Computed values

Co2InSb (P21) (-0.75% uniaxial strain along [001]) was studied in r2SCAN, where its longest Co bond length in the first coordination shell equals 3.259 Å and its average transverse strain equals 0.257 %.
WFeCo2P2 (Pmc21) (-1.5% biaxial strain in the (001) plane) was studied in PBE, where its longest Co bond length in the first coordination shell equals 2.248 Å and its out-of-plane strain normal to (001) equals 1.615 %.
orthorhombic W2CoNi (Pmmm) ((001) biaxial strain, ε = +1.5%) was studied in PBE, where its longest Co bond length in the first coordination shell equals 2.710 Å and its out-of-plane strain normal to (001) equals -0.845 %.
monoclinic Fe7Co6Ni (P2/m) ((001) biaxial strain, ε = +1%) was studied in PBE, where its longest Co bond length in the first coordination shell equals 2.490 Å and its out-of-plane strain normal to (001) equals -1.033 %.
orthorhombic CoPt3Cu3 (Imm2) ((001) biaxial strain, ε = +0.75%) was studied in PBEsol, where its longest Co bond length in the first coordination shell equals 2.684 Å and its out-of-plane strain normal to (001) equals -0.841 %.
orthorhombic CoSb2 was studied in PBEsol, where its longest Co bond length in the first coordination shell equals 2.523 Å.
Within PBEsol, La2Co3 (Cmce) (+0.8% uniaxial strain along [001]) is found to have a longest Co bond length in the first coordination shell of 2.415 Å and an average transverse strain of -0.359 %.
Within r2SCAN, orthorhombic CoNiGeSi (Pmm2) ((100) biaxial strain, ε = -2%) is found to have a longest Co bond length in the first coordination shell of 3.074 Å and an out-of-plane strain normal to (100) of 3.728 %.